First-principles data

According to derived from our DFT code (r2SCAN) and from the RPA on formation and cohesion (on r2SCAN's orbitals), monoclinic VLiO3 has an absolute deviation of the functional's formation energy E_f from the RPA value of 0.14 eV per atom. According to derived from our DFT code (r2SCAN) and from the RPA on formation and cohesion (on r2SCAN's orbitals), AlGaAg2Te4 (space group I-4) has an absolute deviation of the functional's formation energy E_f from the RPA value of 0.02 eV per atom. At the derived from our DFT code (r2SCAN) and from the RPA on formation and cohesion (on r2SCAN's orbitals) level, VTaO4F2 (space group P1) shows an absolute deviation of the functional's formation energy E_f from the RPA value of 0.22 eV per atom. At the derived from VASP (r2SCAN) and from the RPA on formation and cohesion (on r2SCAN's orbitals) level, AlIrHf (space group Pnma) shows an absolute deviation of the functional's formation energy E_f from the RPA value of 0.10 eV per atom.